Simulation summary

When inverse spinel CuFe2O4 [Imma] is calculated with PBE0, the lattice constant a is 5.804 Å, the lattice constant b is 5.759 Å and the lattice constant c is 8.827 Å.
We ran PBE+D3 on hexagonal VSi2 and found that its lattice constant a is 4.498 Å and its lattice constant c is 6.292 Å. When it is measured, a = 4.571 Å (hexagonal).